First-principles data

low-density a-InGaZnO₄ model with ρ = 5.53 g·cm⁻³, In atom (bonded to 6 O; 3.94 Å from the defect) at an O vacancy (charge +2; the missing O was bonded to 3 In and 1 Ga; nearest metals Ga at 2.1 Å, In at 2.3 Å, In at 2.6 Å, In at 2.6 Å and Ga at 3.3 Å) by r2SCAN (remark: such values missed their lab check, which had only other elements; a learned potential made the glass; includes a lasting rearrangement of the glass) -> quadrupole coupling C_Q of ¹¹⁵In 133 MHz, field-gradient asymmetry η 0.76